DFT results

crystal  symmetry  method  largest local spin magnetic moment μ$_{spin}$ [μB]
FeK$_{3}$O$_{4}$  I4/mmm  DFT (r2SCAN)  3.058